harmonic transition-state theory on RPBE//rev-vdW-DF2 gives the reaction CHCHCCHCCH* + O* → CHCHCCHCC* + OH* on Ir(100) a log10 of the forward rate coefficient in s⁻¹ per surface site at 200 °C, for unit coverages of the reactants of 1.7, a log10 of the forward rate coefficient in s⁻¹ per surface site at 300 °C, for unit coverages of the reactants of 3.7, a log10 of the forward rate coefficient in s⁻¹ per surface site at 400 °C, for unit coverages of the reactants of 5.1 and a log10(k_rev/s⁻¹) at 300 °C, per site at unit coverages of 4.9.
harmonic transition-state theory on RPBE//rev-vdW-DF2 gives N2O* → NO* + N* on Mo(110) precovered with 4.5 N(CH3)2/nm² (surface cell area 1.12 nm²) (remark: an adsorbed state may be short-lived; it may split as it lands; the layer rearranges into a higher form than its reference, and a lower one may exist; no saddle, as the path falls straight to the products) a log10 k_fwd (s⁻¹) at 200 °C of 13.0, a log10 k_fwd (s⁻¹) at 300 °C of 13.1 and a log10 k_fwd (s⁻¹) at 400 °C of 13.1.
harmonic transition-state theory on r²SCAN+rVV10//rev-vdW-DF2 predicts that the reaction cyclo[CH(O)CHCHCHCHCH]* → C6H6* + O* on Rh(100) (remark: the same calculation in rev-vdW-DF2 missed its lab check on barriers) has a log10 k_fwd (s⁻¹) at 200 °C of 8.6, a log10 k_fwd (s⁻¹) at 300 °C of 9.4, a log10 k_fwd (s⁻¹) at 400 °C of 10.0 and a log10(k_rev/s⁻¹) at 300 °C, per site at unit coverages of -2.6.